Simulation summary

(101) surface of α-cristobalite SiO2 with 4.9 Q³ silanols per nm², reaction O-Si(OEt)3* + H2 → O-SiH(OEt)2* + EtOH (co-reactant's ligand exchange; following O-H* + Si(OEt)4 → O-Si(OEt)3* + EtOH; the grafted Si is bonded to one O of the surface), simulation box cross-sectional area: 1.63 nm2 by HSE06-D3(BJ)//r²SCAN+rVV10 -> E_LUMO − E_vac of the slab after reaction, with any gaseous byproduct removed -0.76 eV